formula  symmetry  system  functional  result
C54 TiGe2(110)  Fddd, No. 70  d_slab = 8.6 Å  HSE06  density of states within about 0.2 eV of the Fermi energy 0.350 states/eV per atom
FeCo2B4  Immm, No. 71  -  PBEsol+DMFT  largest lasting magnetic moment of any d shell in the paramagnetic regime 0.779 μ_B; maximum instantaneous local moment of a d shell 1.858 μ_B; quasiparticle mass enhancement factor m*/mb 1.673